{"compound": "wurtzite GaN", "space_group": "P63mc", "system": "Mn on Ga's site next to a vacancy of N, charge +2, spin 3/2, about Cs symmetry, nucleus: Ga with 3 N at 1.89 Å, 3.45 Å from the atom with the most spin", "method": "hybrid DFT (HSE06)", "remark": "may be spin-contaminated; the isotropic part lacks core polarization", "isotropic ⁶⁹Ga hyperfine coupling a [MHz]": -1.29, "axial ⁶⁹Ga hyperfine coupling b (A∥ = a + 2b) [MHz]": -7.32}